First-principles data

Crystal & System & Theory & Remark & Result \\
\hline
amorphous phase of In-Ga-Zn-O with 2:1:3 cation stoichiometry & O atom (of a hydroxyl; neighbours Zn at 1.93 Å (which has 5 O), In at 2.10 Å (6 O); H at 0.973 Å; 0.97 Å from the defect) at interstitial H (charge +1; as a hydroxyl; nearest metals Zn at 2.6 Å, Ga at 2.8 Å, In at 2.8 Å, In at 2.8 Å and Ga at 2.9 Å) & r2SCAN & such values missed their lab check; a learned potential made the glass; includes a lasting rearrangement of the glass; the sign means little, as η is near 1 & C_Q(¹⁷O) 6.32 MHz; quadrupolar asymmetry 0.91 \\
gallium zinc oxide (amorphous, 1 Ga per 5 Zn) & O atom (bonded to 1 Ga and 2 Zn at 1.81 to 1.99 Å), defect-free, quenched sample 3 & r2SCAN & such values missed their lab check; a learned potential made the glass & C_Q(¹⁷O) -4.15 MHz; quadrupolar asymmetry 0.87 \\
indium gallium oxide (amorphous, 2 In per 1 Ga) & O atom (bonded to 1 In and 2 Ga at 1.86 to 2.10 Å), defect-free, quenched sample 7 & r2SCAN & such values missed their lab check; a learned potential made the glass & C_Q(¹⁷O) 4.37 MHz; quadrupolar asymmetry 0.52 \\
amorphous phase of In-Ga-Zn-O with 4:1:1 cation stoichiometry & O atom (bonded to 4 In at 2.15 to 2.28 Å), defect-free, quenched sample 7 & HSE06 on r2SCAN geometries & such values missed their lab check; a learned potential made the glass & C_Q(¹⁷O) -2.82 MHz \\